Na2SnBi (space group P4/mmm) / r²SCAN+rVV10 / shear modulus: 19 GPa / tensile modulus: 47 GPa
Cs3KO (space group P63/mmc) / DFT (r2SCAN) / K_0: 5 GPa
La5Sb3 (space group P63/mcm), wavelength: 555, thickness: 10 / DFT (r2SCAN) / smallest principal plasma frequency ħω_p: 1.83 eV / median-to-maximum ratio of the plasma frequencies along the three principal axes: 0.57 / reflectivity at 555 nm: 35 % / localised surface plasmon Q factor (−ε_1/ε_2) for 555 nm light: 0.00 / CIE 1976 lightness (L*): 66 / a* value: 2
Y2BC2 (space group I4/mmm) / DFT (PBEsol) / volume per atom: 14 Å³ per atom
Y3SnB (space group Pm-3m), no spin / DFT (r2SCAN) / formation energy: -0.6 eV atom⁻¹
Cd4SbPBr2 (space group Pc) / r²SCAN+rVV10 / magnetic moment: 0.0 μB/atom
HgCd2ZnSb4 (space group P21), temperature: 300 / derived from AMSET without the carriers' screening of phonons (r²SCAN's bands fitted to HSE06's, with spin-orbit coupling), and from the phonons' Boltzmann equation (r²SCAN) / p-type zT_max at 600 K with κ_lat extrapolated from 300 K: 1.64
Cu2CdGeTe2Se2 (space group C2) / HSE06+D3 / computed direct band gap: 0.95 eV / computed E_g (with SOC): 0.82 eV / theoretical density: 6.09 g/cc / E_hull (compound itself excluded from the hull): 9 meV/atom
Ti3Ru2O11 (space group P-1) / DFT (r2SCAN) / volume per atom: 11 Å³ per atom
LiGa2Al3O8 (space group P4332) / DFT (r2SCAN) / theoretical density: 4.59 g/cc / E_hull (compound itself excluded from the hull): -31 meV/atom / cohesion energy: 5.74 eV atom⁻¹
BaY2ZrTe6 (space group P-31m) / DFT (r2SCAN) / computed Kane energy parameter of the lowest vertical band-to-band transition: 0.53 eV
PrNdTe2 (space group P63mc) / r²SCAN+rVV10 / formation energy: -1.7 eV atom⁻¹
Na3AlF6 (space group R-3) / DFT (r2SCAN) / theoretical density: 2.95 g/cc / cohesion energy: 4.60 eV atom⁻¹; vs measured: Na3AlF6 (α, cryolite, P21/c): density = 2.97 g/cm³
(NO)(CO2)(BF4) (space group P21/m) / r²SCAN+rVV10 / volume per atom: 12 Å³ per atom
NaBa2CaHf3TaO12 (space group P1) / DFT (r2SCAN) / K_0: 143 GPa
antifluorite Mg2Ge / hybrid DFT (HSE06) / computed direct band gap: 1.72 eV / computed E_g (with SOC): 0.45 eV / theoretical density: 3.10 g/cc / E_hull (compound itself excluded from the hull): -74 meV/atom; vs measured: smallest direct gap = 1.64 eV (antifluorite, E0 transition at k = 0, tentative assignment, electroreflectance), band gap = 0.57 eV, density = 3.09 g/cm³ (cubic)